| Formula | Space group | Case | Functional | Remark | Result |
|---|---|---|---|---|---|
| trigonal Se | P3121 | +3% uniaxial strain along [0001], other dimensions held | LDA | doubtful: it relaxed to a cell whose proportions differ from the given one's by over 8% | E_strained − E_unstrained 7.144 meV/atom; axial stress under uniaxial loading (tensile positive) 3.385 GPa |
| Al1 Pd1 | P2_13 | - | PBEsol | - | atomic volume 14.3 A^3/atom |